gaseous SiH(OH), name: hydrido(hydroxo)silicon; ωB97M-V//ωB97X-D3(BJ); change in the cation's energy on relaxing from the neutral's geometry: -0.33 eV; change in the anion's energy on relaxing from the neutral's geometry: -0.09 eV
clean (111) surface of iridium, surface Ir atom (bonded to 9 Ir, and to O of the adsorbate; 0.1 Å above the adsorbate-free surface's top heavy atom; one of 2 alike) beside intact adsorbed O2, coverage 0.98 per nm²; RPBE ΔSCF on r²SCAN+rVV10 geometries; core-level Ir 4f7/2 binding energy (from the Fermi level, calibrated to one measured line): 60.83 eV; core-level Ir 4f7/2 binding-energy shift (relative to the substrate's own line): 0.03 eV
OH/H-terminated Si(100)-(2×1), one OH and one H per dimer, with the OH groups all on one side of the row, etch step (*Si)2(*SiH)Si(OH) + HBr(g) → (*Si)2(*SiH)SiBr + H2O(g) (HBr replacing OH), 1.18 nm² cell; RPBE//r²SCAN+rVV10 (remark: not checked against measurements); adsorption energy before reaction (negative if bound): -0.08 eV; reaction energy (from the separated reactants to the separated products): -0.24 eV; reaction energy (from the separated reactants to the adsorbed products, before desorption): -0.23 eV; desorption energy of the gaseous product: -0.02 eV
gas-phase reaction [In(OtBu)3]2 → 2 In(OtBu)3; a collision-limit estimate on ωB97M-V//PBE0-D3(BJ) (remark: not checked against measurements); log10 of an upper bound on the high-pressure rate constant in s⁻¹ (200 °C): -6.4; log10 of an upper bound on the high-pressure rate constant in s⁻¹ (300 °C): -1.6; log10 of an upper bound on the high-pressure rate constant in s⁻¹ (400 °C): 1.7